First-principles data

PBEsol predicts that Mg3Se2Te (Cm, no. 8) has a G_VRH of 13.73 GPa, an isotropic Young's modulus in the Voigt–Reuss–Hill (VRH) scheme of 37.24 GPa, a Voigt-Reuss-Hill Poisson ratio ν_VRH of 0.356, a longitudinal sound speed in the polycrystalline material of 4.196 km/s, a vt (polycrystal) of 1.983 km/s and a ΘD (elastic) of 217.7 K.
PBEsol gives MgHg2SeTe2 (Cm) a G_VRH of 13.07 GPa, an isotropic Young's modulus in the Voigt–Reuss–Hill (VRH) scheme of 35.53 GPa, a Voigt-Reuss-Hill Poisson ratio ν_VRH of 0.359, a longitudinal sound speed in the polycrystalline material of 3.009 km/s, a vt (polycrystal) of 1.410 km/s and a ΘD (elastic) of 148.9 K.
MACE-MPA-0 (machine-learned potential) predicts that Ba4Hg2AsP3 (Cm, no. 8) has a G_VRH of 18.64 GPa, an isotropic Young's modulus in the Voigt–Reuss–Hill (VRH) scheme of 47.93 GPa, a maximum zone-centre vibrational frequency of the computational cell of 221.5 cm⁻¹, a mixing energy relative to Ba2HgAs2 and Ba2HgP2 in the Cmc21 structure of -1.379 meV/atom, a Voigt-Reuss-Hill Poisson ratio ν_VRH of 0.286 and a longitudinal sound speed in the polycrystalline material of 3.261 km/s.
r2SCAN predicts that MnGa3 (P4_2/mnm, no. 136) has a G_VRH of 69.26 GPa, an isotropic Young's modulus in the Voigt–Reuss–Hill (VRH) scheme of 171.1 GPa, an elastic modulus C11 of 189.4 GPa, an elastic modulus C12 of 72.45 GPa, an elastic modulus C13 of 74.65 GPa and an elastic modulus C33 of 150.9 GPa.
MACE-MPA-0 (machine-learned potential) gives Ga2AlNAs2 (P3m1) a G_VRH of 21.81 GPa, an isotropic Young's modulus in the Voigt–Reuss–Hill (VRH) scheme of 59.43 GPa, an elastic modulus C11 of 88.89 GPa, an elastic modulus C12 of 61.97 GPa, an elastic modulus C13 of 51.05 GPa and an elastic modulus C33 of 152.2 GPa.
MACE-MPA-0 (machine-learned potential) gives CaMgP (I4/mmm, no. 139) a G_VRH of 40.23 GPa, an isotropic Young's modulus in the Voigt–Reuss–Hill (VRH) scheme of 95.82 GPa, an elastic modulus C11 of 97.62 GPa, an elastic modulus C12 of 35.34 GPa, an elastic modulus C13 of 21.16 GPa and an elastic modulus C33 of 114.4 GPa.
PET-OMat-S (machine-learned potential) gives Ni2Cu7 (P-62m) a G_VRH of 40.49 GPa, an isotropic Young's modulus in the Voigt–Reuss–Hill (VRH) scheme of 111.7 GPa, an elastic modulus C11 of 249.6 GPa, an elastic modulus C12 of 125.8 GPa, an elastic modulus C13 of 92.94 GPa and an elastic modulus C33 of 267.0 GPa.
PET-OMat-S (machine-learned potential) gives Th3Pt4 (R-3, no. 148) a G_VRH of 24.83 GPa, an isotropic Young's modulus in the Voigt–Reuss–Hill (VRH) scheme of 69.94 GPa, an elastic modulus C11 of 151.2 GPa, an elastic modulus C12 of 107.8 GPa, an elastic modulus C13 of 112.7 GPa and an elastic modulus C33 of 178.4 GPa.
PET-OMat-S (machine-learned potential) gives Au2Ag12In5 (C2/m, no. 12) a G_VRH of 14.26 GPa, an isotropic Young's modulus in the Voigt–Reuss–Hill (VRH) scheme of 40.07 GPa, a Voigt-Reuss-Hill Poisson ratio ν_VRH of 0.405, a longitudinal sound speed in the polycrystalline material of 2.995 km/s, a vt (polycrystal) of 1.198 km/s and a ΘD (elastic) of 149.1 K.
GFN1-xTB (tight binding) gives InAl3AsP3 (Pmm2, no. 25) a G_VRH of 29.52 GPa, an isotropic Young's modulus in the Voigt–Reuss–Hill (VRH) scheme of 77.38 GPa, a mixing energy relative to InAl3As4 and InAl3P4 in the Pmm2 structure of -18.18 meV/atom, a Voigt-Reuss-Hill Poisson ratio ν_VRH of 0.311, an empirically predicted hardness HV of 4.457 GPa and a longitudinal sound speed in the polycrystalline material of 5.670 km/s.
PET-MAD-S 1.6 (machine-learned potential) gives PdAu4SnAs2 (Immm, no. 71) a G_VRH of 7.46 GPa, an isotropic Young's modulus in the Voigt–Reuss–Hill (VRH) scheme of 21.88 GPa, a maximum zone-centre vibrational frequency of the computational cell of 175.4 cm⁻¹, a Voigt-Reuss-Hill Poisson ratio ν_VRH of 0.466, a longitudinal sound speed in the polycrystalline material of 3.068 km/s and a vt (polycrystal) of 0.774 km/s.
MACE-MPA-0 (machine-learned potential) gives AlGaBi2O8 (Immm, no. 71) a G_VRH of 78.55 GPa, an isotropic Young's modulus in the Voigt–Reuss–Hill (VRH) scheme of 203.5 GPa, a maximum zone-centre vibrational frequency of the computational cell of 613.7 cm⁻¹, a mixing energy relative to GaBiO4 and AlBiO4 in the Cmmm structure of 1.405 meV/atom, a Voigt-Reuss-Hill Poisson ratio ν_VRH of 0.295 and a longitudinal sound speed in the polycrystalline material of 6.066 km/s.
PET-OMat-S (machine-learned potential) predicts that ZrPt2Si2 (P4/nmm) has a G_VRH of 45.96 GPa, an isotropic Young's modulus in the Voigt–Reuss–Hill (VRH) scheme of 126.9 GPa, an elastic modulus C11 of 215.2 GPa, an elastic modulus C12 of 142.4 GPa, an elastic modulus C13 of 162.9 GPa and an elastic modulus C33 of 240.1 GPa.
MACE-MPA-0 (machine-learned potential) predicts that Hf3TiV2Ta4C10 (Pm, no. 6) has a G_VRH of 204.0 GPa, an isotropic Young's modulus in the Voigt–Reuss–Hill (VRH) scheme of 501.2 GPa, a maximum zone-centre vibrational frequency of the computational cell of 709.2 cm⁻¹, a mixing energy relative to Ti2VTa2C5 and Hf2VTa2C5 in the R3m structure of 7.454 meV/atom, a Voigt-Reuss-Hill Poisson ratio ν_VRH of 0.229 and a longitudinal sound speed in the polycrystalline material of 7.103 km/s.
PBEsol predicts that CsLi5Bi2 (P3m1, no. 156) has a G_VRH of 6.45 GPa, an isotropic Young's modulus in the Voigt–Reuss–Hill (VRH) scheme of 17.11 GPa, an elastic modulus C11 of 46.11 GPa, an elastic modulus C12 of 11.97 GPa, an elastic modulus C13 of 2.59 GPa and an elastic modulus C33 of 28.29 GPa.
SevenNet-0+D3(BJ) (machine-learned potential) gives Ca2HfThBr12 (Pmm2, no. 25) a G_VRH of 10.18 GPa, an isotropic Young's modulus in the Voigt–Reuss–Hill (VRH) scheme of 26.72 GPa, a maximum zone-centre vibrational frequency of the computational cell of 208.3 cm⁻¹, a mixing energy relative to CaThBr6 and CaHfBr6 in the Pmma structure of 13.53 meV/atom and a Voigt-Reuss-Hill Poisson ratio ν_VRH of 0.312.